Calculated properties

[HSE06 on r2SCAN geometries] a-InGaZnO4 (low density, 5.24 g/cc), O atom (bonded to 4 In at 2.12 to 2.49 Å), defect-free, quenched sample 4 (remark: such values missed their lab check; a learned potential made the glass): quadrupole coupling C_Q of ¹⁷O = 3.35 MHz